Simulation summary

OH/H<sub>2</sub>O-terminated AlN(0001) (3:1, one adsorbate on each top Al atom), surface O atom (bonded to 2 H and Al; donating 2 H bonds to O; level with the adsorbate-free surface's top heavy atom; O-Al 1.82 Å) beside reacted acetic acid (split into C2H3O2 (on Al) and H (on O)), coverage 1.00 per nm² by r²SCAN+rVV10 (remark: the slab has an unscreened polarization field; the surface is metastable, as it has a lower form; other products may be lower) → shortest O-H bond distance 1.02 Å, longest O-H bond distance 1.03 Å, min. donated HB length (H···O) 1.50 Å
a-Ta<sub>2</sub>O<sub>5</sub> (4.7 OH/nm²), surface O atom (bonded to 2 H and Ta; donating an H bond to O; 2.1 Å below the adsorbate-free surface's top heavy atom) beside reacted acetic acid (split into C2H3O2 (on Ta) and H (on O)), coverage 0.79 per nm² by r²SCAN+rVV10 (remark: one small patch, and a learned potential made the glass; the surface is metastable, as it has a lower form; other products may be lower) → shortest O-H bond distance 0.97 Å, longest O-H bond distance 1.02 Å, length of the O–Ta bond 2.25 Å, H···O distance as donor D in D–H···O 1.51 Å